DFT-r2SCAN gives ZnO (P63mc) with Y on 6.25% of the Zn sites (2.6×10²¹ cm⁻³) (periodic array of neutral dopants, at the undoped r2SCAN lattice, no spin-orbit coupling) (remark: not checked against measurements) a penetration of the Fermi level into the rigid conduction band of the undoped host filled with as many electrons of 1.769 eV and a density of states at EF with the host bands unperturbed and EF shifted to give the same electron concentration of 3.3e+21 per eV per cm³. TASK on r2SCAN geometries gives the Ia-3 phase of In2O3 in which tin substitutes for 6.25% of the indium atoms (1.9×10²¹ dopants per cm³) (periodic array of neutral dopants, site beside 6 O, at the undoped r2SCAN lattice, site symmetry -3, no spin-orbit coupling) (remark: not checked against measurements; another form is close in energy, and other methods may prefer it) a penetration of the Fermi level into the rigid conduction band of the undoped host filled with as many electrons of 1.593 eV and a density of states at EF with the host bands unperturbed and EF shifted to give the same electron concentration of 2.4e+21 per eV per cm³. LAK on r2SCAN geometries gives Se-substituted GaAs (F-43m, 3.12% Se occupancy on the As site, 6.9×10²⁰ cm⁻³) (periodic array of neutral dopants, at the undoped r2SCAN lattice, no spin-orbit coupling) (remark: not checked against measurements) a penetration of the Fermi level into the rigid conduction band of the undoped host filled with as many electrons of 0.593 eV and a density of states at EF with the host bands unperturbed and EF shifted to give the same electron concentration of 4.2e+21 per eV per cm³. HSE06 on r2SCAN geometries predicts that the P63mc phase of ZnO incorporating 1.2×10²¹ F atoms per cm³ in place of 2.78% of its O atoms (periodic array of neutral dopants, at the undoped r2SCAN lattice, no spin-orbit coupling) (remark: not checked against measurements) has a penetration of the Fermi level into the rigid conduction band of the undoped host filled with as many electrons of 1.175 eV and a density of states at EF with the host bands unperturbed and EF shifted to give the same electron concentration of 1.9e+21 per eV per cm³. HSE06 on r2SCAN geometries predicts that 4H-SiC (P63mc) with N on 2.78% of the C sites (1.3×10²¹ cm⁻³) (periodic array of neutral dopants, site beside 4 Si (hexagonal), at the undoped r2SCAN lattice, site symmetry 3m, no spin-orbit coupling) (remark: not checked against measurements; another form is close in energy, and other methods may prefer it) has a penetration of the Fermi level into the rigid conduction band of the undoped host filled with as many electrons of 0.377 eV and a density of states at EF with the host bands unperturbed and EF shifted to give the same electron concentration of 7.6e+21 per eV per cm³. LAK on r2SCAN geometries gives R3m InGaZnO4 with Nb substituted for 6.25% of the Ga atoms (7.7×10²⁰ cm⁻³) (crystal with Ga and Zn in separate layers, periodic array of neutral dopants, at the undoped r2SCAN lattice, site symmetry m, no spin-orbit coupling) (remark: not checked against measurements; another form is close in energy, and other methods may prefer it) a Fermi level position above the CBM (pristine host, same electron density, compensating jellium) of 0.973 eV. DFT-r2SCAN gives Te-substituted 3C-SiC (F-43m) at a doping level of 1.5×10²¹ atoms/cm³ (3.12% of Si lattice positions) (periodic array of neutral dopants, at the undoped r2SCAN lattice, site symmetry -43m, no spin-orbit coupling) (remark: not checked against measurements; another form is close in energy, and other methods may prefer it) a penetration of the Fermi level into the rigid conduction band of the undoped host filled with as many electrons of 0.960 eV and a density of states at EF with the host bands unperturbed and EF shifted to give the same electron concentration of 5.6e+21 per eV per cm³. HSE06 on r2SCAN geometries gives Si-substituted InP (F-43m, 3.12% Si occupancy on the In site, 6.1×10²⁰ cm⁻³) (periodic array of neutral dopants, at the undoped r2SCAN+rVV10 lattice, no spin-orbit coupling) (remark: not checked against measurements; the Fermi level is uncertain; the sampled k-points may miss some valleys) a Fermi level relative to the conduction band minimum of 1.006 eV. DFT-r2SCAN predicts that the P6₃mc phase of ZnO with 2.08% of its zinc atoms replaced by hafnium (8.8×10²⁰ cm⁻³) (periodic array of neutral dopants, at the undoped r2SCAN lattice, no spin-orbit coupling) (remark: not checked against measurements) has a Fermi level position above the CBM (pristine host, same electron density, compensating jellium) of 1.481 eV. HSE06 on r2SCAN geometries predicts that Sn-substituted GaAs (F-43m, 3.7% Sn occupancy on the Ga site, 8.1×10²⁰ cm⁻³) (periodic array of neutral dopants, at the undoped r2SCAN lattice, no spin-orbit coupling) (remark: not checked against measurements; the sampled k-points may miss some valleys) has a Fermi level position above the CBM (pristine host, same electron density, compensating jellium) of 0.777 eV. DFT-r2SCAN gives P-substituted SiGe (F-43m, 0.926% P occupancy on the Si site, 2.2×10²⁰ cm⁻³) (ordered alloy, periodic array of neutral dopants, at the undoped r2SCAN lattice, no spin-orbit coupling) (remark: not checked against measurements) a Fermi level relative to the conduction band minimum of 0.101 eV. LAK on r2SCAN geometries gives the P6₃mc phase of ZnO with 2.08% of its zinc atoms replaced by aluminum (8.8×10²⁰ cm⁻³) (periodic array of neutral dopants, at the undoped r2SCAN lattice, no spin-orbit coupling) (remark: not checked against measurements) a Fermi level relative to the conduction band minimum of 1.017 eV. LAK on r2SCAN geometries gives GaN (P63mc) with Sn on 1.39% of the Ga sites (6.1×10²⁰ cm⁻³) (periodic array of neutral dopants, at the undoped r2SCAN lattice, no spin-orbit coupling) (remark: not checked against measurements) a Fermi level relative to the conduction band minimum of 0.886 eV. TASK on r2SCAN geometries predicts that silicon (space group Fd-3m) with a substitutional antimony concentration of 1.5×10²¹ atoms/cm³ (3.12 at.%) (periodic array of neutral dopants, at the undoped r2SCAN lattice, no spin-orbit coupling) (remark: not checked against measurements) has a Fermi level position above the CBM (pristine host, same electron density, compensating jellium) of 0.366 eV. DFT-r2SCAN predicts that InGaZnO4 in the R3m structure with 11.1% Hf occupancy of the Zn positions (dopant density 1.4×10²¹ cm⁻³) (crystal with Ga and Zn in separate layers, periodic array of neutral dopants, at the undoped r2SCAN lattice, no spin-orbit coupling) (remark: not checked against measurements) has a Fermi level position above the CBM (pristine host, same electron density, compensating jellium) of 1.888 eV. DFT-r2SCAN gives InGaZnO4 (R3m) with Si on 6.25% of the In sites (7.7×10²⁰ cm⁻³) (crystal with Ga and Zn in separate layers, periodic array of neutral dopants, at the undoped r2SCAN lattice, no spin-orbit coupling) (remark: not checked against measurements) a Fermi level position above the CBM (pristine host, same electron density, compensating jellium) of 1.003 eV. LAK on r2SCAN geometries gives InGaZnO4 in the R3m structure with 11.1% Ta occupancy of the Ga positions (dopant density 1.4×10²¹ cm⁻³) (crystal with Ga and Zn in separate layers, periodic array of neutral dopants, at the undoped r2SCAN lattice, no spin-orbit coupling) (remark: not checked against measurements) a penetration of the Fermi level into the rigid conduction band of the undoped host filled with as many electrons of 1.848 eV and a density of states at EF with the host bands unperturbed and EF shifted to give the same electron concentration of 3.1e+21 per eV per cm³. HSE06 on r2SCAN geometries gives Bi-substituted SiGe (F-43m, 3.12% Bi occupancy on the Si site, 7.3×10²⁰ cm⁻³) (ordered alloy, periodic array of neutral dopants, at the undoped r2SCAN lattice, no spin-orbit coupling) (remark: not checked against measurements; the Fermi level is uncertain) a Fermi level relative to the conduction band minimum of 0.218 eV. DFT-r2SCAN gives P42/mnm SnO2 with [Sb_Sn] = 1.7×10²¹ cm⁻³ (6.25% of Sn sites) (periodic array of neutral dopants, at the undoped r2SCAN lattice, no spin-orbit coupling) (remark: not checked against measurements) a Fermi level position above the CBM (pristine host, same electron density, compensating jellium) of 1.587 eV. DFT-r2SCAN gives the P6₃mc phase of ZnO with 1.39% of its zinc atoms replaced by hafnium (5.9×10²⁰ cm⁻³) (periodic array of neutral dopants, at the undoped r2SCAN lattice, no spin-orbit coupling) (remark: not checked against measurements) a penetration of the Fermi level into the rigid conduction band of the undoped host filled with as many electrons of 1.216 eV and a density of states at EF with the host bands unperturbed and EF shifted to give the same electron concentration of 2e+21 per eV per cm³. LAK on r2SCAN geometries predicts that Si3Ge (P-4m2) with Sb on 3.12% of the Ge sites (3.8×10²⁰ cm⁻³) (ordered alloy, periodic array of neutral dopants, at the undoped r2SCAN lattice, no spin-orbit coupling) (remark: not checked against measurements) has a penetration of the Fermi level into the rigid conduction band of the undoped host filled with as many electrons of 0.268 eV and a density of states at EF with the host bands unperturbed and EF shifted to give the same electron concentration of 3.2e+21 per eV per cm³. TASK on r2SCAN geometries gives InGaZnO4 in the R3m structure with 11.1% W occupancy of the Ga positions (dopant density 1.4×10²¹ cm⁻³) (crystal with Ga and Zn in separate layers, periodic array of neutral dopants, at the undoped r2SCAN lattice, site symmetry m, no spin-orbit coupling) (remark: not checked against measurements; another form is close in energy, and other methods may prefer it) a penetration of the Fermi level into the rigid conduction band of the undoped host filled with as many electrons of 1.249 eV and a density of states at EF with the host bands unperturbed and EF shifted to give the same electron concentration of 2.1e+21 per eV per cm³. HSE06 on r2SCAN geometries predicts that P42/mnm SnO2 with [P_Sn] = 1.1×10²¹ cm⁻³ (4.17% of Sn sites) (periodic array of neutral dopants, at the undoped r2SCAN lattice, no spin-orbit coupling) (remark: not checked against measurements) has a Fermi level position above the CBM (pristine host, same electron density, compensating jellium) of 1.356 eV. LAK on r2SCAN geometries predicts that InAs (F-43m) with Te on 3.12% of the As sites (5.6×10²⁰ cm⁻³) (periodic array of neutral dopants, at the undoped r2SCAN+rVV10 lattice, no spin-orbit coupling) (remark: not checked against measurements; the sampled k-points may miss some valleys) has a Fermi level relative to the conduction band minimum of 1.163 eV. LAK on r2SCAN geometries predicts that the P-4m2 phase of Si3Ge with bismuth substituted for 2.08% of its silicon atoms (7.5×10²⁰ dopants per cm³) (ordered alloy, periodic array of neutral dopants, site beside 2 Si and 2 Ge, at the undoped r2SCAN lattice, site symmetry mm2, no spin-orbit coupling) (remark: not checked against measurements; another form is close in energy, and other methods may prefer it; the sampled k-points may miss some valleys) has a Fermi level relative to the conduction band minimum of 0.294 eV. LAK on r2SCAN geometries predicts that Si3Ge (P-4m2) with P on 0.694% of the Si sites (2.5×10²⁰ cm⁻³) (ordered alloy, periodic array of neutral dopants, site beside 4 Si, at the undoped r2SCAN lattice, site symmetry -42m, no spin-orbit coupling) (remark: not checked against measurements; another form is close in energy, and other methods may prefer it; the sampled k-points may miss some valleys) has a Fermi level position above the CBM (pristine host, same electron density, compensating jellium) of 0.225 eV. DFT-r2SCAN gives InGaZnO4 in the R3m structure with 2.78% F occupancy of the O positions (dopant density 1.4×10²¹ cm⁻³) (crystal with Ga and Zn in separate layers, periodic array of neutral dopants, site beside 1 Ga and 3 Zn, at the undoped r2SCAN lattice, site symmetry m, no spin-orbit coupling) (remark: not checked against measurements; another form is close in energy, and other methods may prefer it) a penetration of the Fermi level into the rigid conduction band of the undoped host filled with as many electrons of 1.338 eV and a density of states at EF with the host bands unperturbed and EF shifted to give the same electron concentration of 2.1e+21 per eV per cm³. TASK on r2SCAN geometries gives heavily phosphorus-doped SiGe (F-43m, 1.5×10²¹ dopant atoms/cm³ on 6.25% of the germanium sites) (ordered alloy, periodic array of neutral dopants, at the undoped r2SCAN lattice, no spin-orbit coupling) (remark: not checked against measurements; the sampled k-points may miss some valleys) a Fermi level relative to the conduction band minimum of 0.356 eV. TASK on r2SCAN geometries predicts that β-Ga2O3 (C2/m) with substitutional Ce_Ga at a concentration of 1.6×10²¹ cm⁻³ (4.17% of Ga sites) (periodic array of neutral dopants, site beside 6 O, at the undoped r2SCAN lattice, site symmetry m, no spin-orbit coupling) (remark: not checked against measurements; dopant states pin the Fermi level, so the carrier count is an estimate) has a Fermi level relative to the conduction band minimum of 0.324 eV. DFT-r2SCAN gives the P6₃mc phase of GaN with 1.39% of its nitrogen atoms replaced by sulfur (6.1×10²⁰ cm⁻³) (periodic array of neutral dopants, at the undoped r2SCAN lattice, no spin-orbit coupling) (remark: not checked against measurements) a Fermi level position above the CBM (pristine host, same electron density, compensating jellium) of 0.970 eV. LAK on r2SCAN geometries gives P-4m2 Si3Ge with 2.08% of the Si atoms replaced by P (7.5×10²⁰ cm⁻³) (ordered alloy, periodic array of neutral dopants, site beside 4 Si, at the undoped r2SCAN lattice, site symmetry -42m, no spin-orbit coupling) (remark: not checked against measurements; another form is close in energy, and other methods may prefer it; the sampled k-points may miss some valleys) a Fermi level position above the CBM (pristine host, same electron density, compensating jellium) of 0.359 eV. LAK on r2SCAN geometries predicts that R3m InGaZnO4 with Al substituted for 6.25% of the Zn atoms (7.7×10²⁰ cm⁻³) (crystal with Ga and Zn in separate layers, periodic array of neutral dopants, at the undoped r2SCAN lattice, no spin-orbit coupling) (remark: not checked against measurements) has a Fermi level position above the CBM (pristine host, same electron density, compensating jellium) of 0.973 eV.